First-principles data

Within r²SCAN, H at the coincidence boundary between Cu (111) and hexagonal wurtzite AlN (0001) terminated by Al (most stable interstitial site, 0.72 nm² per solute atom, 13:9 coincidence of surface unit cells, 13.9° in-plane rotation, strain in AlN of -2.2% and -2.2%) (remark: not checked against measurements; an idealized interface, with no sites tried inside the AlN) is found to have a segregation energy from an interstitial site in bulk Cu (negative if bound) of -0.38 eV.